| Crystal | Symmetry | Theory | Electron band mass [m_e] |
|---|---|---|---|
| PdSCl4 | C2/c, monoclinic | r2SCAN+rVV10 | 0.98 |
| KSrCdBr5 | C2/c | r2SCAN+rVV10 | 0.45 |
| LaCuZnAs2 | P3m1, trigonal | r2SCAN | 0.36 |
| C30H18N4 | P-1, triclinic | r2SCAN+rVV10 | 3.80 |